DFT results

1. CuSn2As3 [Cc], +4.5% shear strain between [100] and [010]: hybrid DFT (HSE06) (remark: doubtful: the k-points may have missed a band edge, or a crossing of bands) computed lowest direct bandgap 0.201 eV
2. VOF [P4₁2₁2, no. 92]: DFT (r2SCAN) computed band gap Eg 0.41 eV